Simulation summary

AM05 predicts that tetragonal RuMgO4 [No. 88] has a DOS within ~0.4 eV of E_F of 0.580 states/eV per atom, a degree of spin polarisation around E_F of 9.47 % and a max. atomic spin moment m_s of 0.530 μB.
GGA-PBEsol gives VFe2Pt3 [P4/mmm] a DOS within ~0.4 eV of E_F of 0.824 states/eV per atom, a degree of spin polarisation around E_F of -15.80 % and a max. atomic spin moment m_s of 2.822 μB.
TM predicts that Ir substituting for Ru in CaRuBN [P4/nmm] (12.5% Ir) has a DOS within ~0.4 eV of E_F of 0.489 states/eV per atom.
MS1 gives Pt_Si^{0} (next to 4 Mo and 2 Pt) in orthorhombic Pt2MoSi3 [No. 26] (24-atom cell) a DOS within ~0.4 eV of E_F of 0.342 states/eV per atom.
optPBE-vdW predicts that Ge substituting for Fe in Sr2FeNbO6 [Fm-3m] (1 in 4) has a DOS within ~0.4 eV of E_F of 0.190 states/eV per atom, a degree of spin polarisation around E_F of -68.64 %, a M_tot per cell of 13.99 μB and a max. atomic spin moment m_s of 3.863 μB.
WC gives Ta substituting for Nb in Nb2VAu [P4/mmm] (25% Ta) a DOS within ~0.4 eV of E_F of 0.948 states/eV per atom.
r2SCAN+rVV10 predicts that Cl_S in orthorhombic Ti7As2S2 [No. 44] (1 in 6) has a DOS within ~0.4 eV of E_F of 0.599 states/eV per atom.
HSE gives hexagonal ZnHf5Sb3 [No. 193] a DOS within ~0.4 eV of E_F of 0.364 states/eV per atom.
DFT-LDA predicts that Ag substituting for Pt (site 1 of 2) in RhPt4Cu7 [P-3m1] (25% Ag) has a DOS within ~0.4 eV of E_F of 0.524 states/eV per atom.
HISS predicts that Bi substituting for Se (next to 2 Ta and 1 W) in TaWS3Se [P1] (1 in 4) has a DOS within ~0.4 eV of E_F of 0.254 states/eV per atom.
GGA-PBEsol predicts that Si_i^{0} in tetragonal Au5SiSb [No. 123] (28-atom cell) has a DOS within ~0.4 eV of E_F of 0.297 states/eV per atom.
GGA-PBEsol predicts that V_Al^{0} (next to 6 Al, 6 Pt and 1 Rh) in rhombohedral Al4Pt3Rh [No. 146] (32-atom cell) has a DOS within ~0.4 eV of E_F of 0.425 states/eV per atom.